Calculated properties

r2SCAN+rVV10 predicts that tetragonal Ga7GeNa2(001) surface (P-4m2, No. 115) has an E_surf of 0.95 J m-2.
r2SCAN+rVV10 gives monoclinic S2TeZn3(33-1) surface (Cc, No. 9) an E_surf of 0.56 J m-2.
r2SCAN+rVV10 gives tetragonal BaSbTl2 (P4mm, No. 99) a net magnetic moment μ of 0.00 Bohr magnetons per atom.
the study of adsorption in HSE06+D4 (starting from r2SCAN+rVV10's structures) gives monoclinic CsI4Sb(010) surface (C2/c, No. 15) a HSE06-D4 adsorption energy of CO of -0.22 eV.
HSE06 predicts that NiMnP2O7 (C2) has an E_f of -2.20 eV atom⁻¹.
r2SCAN+U gives monoclinic Ba3O13V4 (C2/c, No. 15) a net magnetic moment μ of 0.00 Bohr magnetons per atom.
r2SCAN+D4 gives rhombohedral zirconium nitride bromide (R-3m, No. 166) a shear elastic modulus of 23 GPa and a Young's modulus of elasticity of 59 GPa.
r2SCAN+rVV10, without spin-orbit coupling, over all directions predicts that tetragonal Se2SrZn (I-42d, No. 122) has a m_e* of 0.21 m0.